First-principles data

- rhombohedral C5Ti8 in R-3m, P-on-C substitution (P_C) (site 3 of 3), doped with 20% phosphorus: DFT (PBE) density of states within about 0.4 eV of the Fermi level 0.513 states/eV per atom
- cubic C4HfTa3 in Pm-3m, neutral Ta vacancy (V_Ta), supercell of 32 atoms: DFT (PBEsol) (remark: doubtful) density of states within about 0.4 eV of the Fermi level 0.254 states/eV per atom
- orthorhombic Al5CuW2 in Cmmm, with +1.6% equibiaxial strain applied parallel to (110): DFT-LDA density of states within about 0.4 eV of the Fermi level 0.195 states/eV per atom
- TaWMoP3 in Cm, C substituting for P (next to 1 Mo, 3 Ta and 2 W), 16.7% C: vdW-DF-C09 density of states within about 0.4 eV of the Fermi level 0.372 states/eV per atom
- monoclinic ordered BeHf0.25Ti0.75Si in P2/m, Y-on-Ti substitution (Y_Ti) (site 3 of 3), 1-in-6 replacement: DFT (PBEsol) density of states within about 0.4 eV of the Fermi level 0.282 states/eV per atom
- cubic CGe3Si4 in P-43m: DFT-LDA density of states within about 0.4 eV of the Fermi level 0.104 states/eV per atom
- rhombohedral C4Ti3W in R-3m: r2SCAN meta-GGA density of states within about 0.4 eV of the Fermi level 0.253 states/eV per atom
- cubic AlCuNiRu in F-43m: DFT (PBEsol) density of states within about 0.4 eV of the Fermi level 1.071 states/eV per atom, spin polarisation near the Fermi level -30.85 %, largest spin moment on one atom 0.446 μB
- cubic Ba2O6TaZr in Fm-3m: DFT (PBEsol) (remark: doubtful) density of states within about 0.4 eV of the Fermi level 0.176 states/eV per atom
- triclinic AlCu in P-1, Zn-on-Al substitution (Zn_Al) (next to 5 Al and 6 Cu), 1-in-15 replacement: DFT (PBEsol) density of states within about 0.4 eV of the Fermi level 0.206 states/eV per atom
- Ti2NbMoN4 in P-3m1, Sb substituting for Mo, 1 in 4: r2SCAN meta-GGA density of states within about 0.4 eV of the Fermi level 0.526 states/eV per atom
- hexagonal CdNiTi in P-62m: r2SCAN meta-GGA (remark: doubtful: it relaxed to a cell whose proportions differ from the given one's by over 8%) density of states within about 0.4 eV of the Fermi level 0.951 states/eV per atom
- monoclinic BiSb3Te6 in Cm: r2SCAN meta-GGA density of states within about 0.4 eV of the Fermi level 0.128 states/eV per atom
- 2H-S2Ta in P63/mmc, Cl-on-S substitution (Cl_S), doped with 25% chlorine: DFT-LDA (remark: doubtful) density of states within about 0.4 eV of the Fermi level 0.355 states/eV per atom
- orthorhombic NiPtSi2 in Pmn21, Fe-on-Ni substitution (Fe_Ni), doped with 12.5% iron: r2SCAN meta-GGA density of states within about 0.4 eV of the Fermi level 0.264 states/eV per atom
- trigonal Al3CuPt in P3m1, with +2% equibiaxial strain applied parallel to (0001): DFT-LDA (remark: doubtful) density of states within about 0.4 eV of the Fermi level 0.236 states/eV per atom
- hexagonal MoS4Ti in P-6m2, Sb-on-Ti substitution (Sb_Ti), 1-in-4 replacement: PBE+D3(BJ) density of states within about 0.4 eV of the Fermi level 0.262 states/eV per atom
- monoclinic Al6MoTi in C2/m, neutral Al vacancy (V_Al) (next to 8 Al, 2 Mo and 2 Ti), supercell of 24 atoms: DFT (PBEsol) density of states within about 0.4 eV of the Fermi level 0.407 states/eV per atom
- orthorhombic S4SnW in Imma: DFT (PBEsol) density of states within about 0.4 eV of the Fermi level 0.389 states/eV per atom
- trigonal CGe7 in P-3m1, B-on-C substitution (B_C), doped with 16.7% boron: GFN1-xTB (tight binding) (remark: doubtful: this method may have relaxed the cell to another structure than the given one) density of states within about 0.4 eV of the Fermi level 0.174 states/eV per atom
- monoclinic NbS4Se2W2 in Cm, Cl-on-S substitution (Cl_S) (site 3 of 4), doped with 8.33% chlorine: PBE+D3(BJ) density of states within about 0.4 eV of the Fermi level 0.228 states/eV per atom
- ZrN in P63/mmc, neutral N vacancy, 36-atom cell: r2SCAN meta-GGA density of states within about 0.4 eV of the Fermi level 0.281 states/eV per atom
- orthorhombic ordered NbMoGe1.5Si2.5 in Amm2: r2SCAN meta-GGA density of states within about 0.4 eV of the Fermi level 0.283 states/eV per atom
- orthorhombic CaSi2Zn2 in Imm2, neutral Si vacancy (V_Si) (4-fold site), supercell of 25 atoms: DFT (PBE) density of states within about 0.4 eV of the Fermi level 0.288 states/eV per atom